Compound	Symmetry	Method	Formation energy [eV per atom]
Re2Rh2Ir	Cmcm, #63	r2SCAN meta-GGA	-0.22
TmRh4B4	P42/nmc, #137	GGA-PBE	-0.59
Li3Mn2In3O8	C222, #21	r²SCAN+U	-2.00
KY2MnO5	Immm, #71	r²SCAN+U	-3.04
Cu4Mg5S7	P-3m1, #164	r2SCAN meta-GGA	-1.10
Sc(OH)2Br	P21/m, #11	r2SCAN meta-GGA	-2.03
NiPdF4	P-421m, #113	r2SCAN meta-GGA	-1.82
HfNiSi3	Cmmm, #65	r2SCAN meta-GGA	-0.54
SrTh2I6	C2/m, #12	r²SCAN+rVV10	-1.42
Rh2Te	Cmcm, #63	GGA-PBE	-0.19
As4S3	R3, #146	r2SCAN meta-GGA	-0.07
HfCrB4	Pbam, #55	r2SCAN meta-GGA	-0.69
KNa2Be3Sb3	P3m1, #156	HSEsol	-0.27
Be2(BO3)F	R-3c, #167	r2SCAN meta-GGA	-3.01
Fe2PtCl8	C2/m, #12	r²SCAN+U+rVV10	-0.82
PtRuF8	P-1	r2SCAN meta-GGA	-1.64
LaCdBiO	P4/nmm	GGA-PBE	-1.63
Hf4FeP	P4/mcc, #124	r2SCAN meta-GGA	-0.52
(PCl3)(P4O9)	R3	r²SCAN+D4	-1.72
Ca2AuAs	Fm-3m, #225	GGA-PBE	-0.98
Co10Ge3O16	R-3m, #166	r2SCAN meta-GGA	-1.35
NiPd2H	P-3m1	r2SCAN meta-GGA	0.03
Rb5NaSe3	Imm2	r²SCAN+rVV10	-1.22
Na2LiPt3	P63/mmc, #194	r2SCAN meta-GGA	-0.48
Ba2TiSnO6	P4/mmm, #123	GGA-PBE	-2.62
TaO2F	P4/mmm, #123	r2SCAN meta-GGA	-3.12
ScZrSiP	Pmmn	r2SCAN meta-GGA	-1.29
CaLaMnO4	I4mm	r²SCAN+U	-3.03
Al(OH)F2·H2O	P-1, #2	r²SCAN+rVV10	-2.22
V3CN	Cmcm, #63	r2SCAN meta-GGA	-0.88
Ca3La3Sb4	I4mm, #107	r2SCAN meta-GGA	-1.24
Na3Li4Ca4Bi5	I-4, #82	r2SCAN meta-GGA	-0.77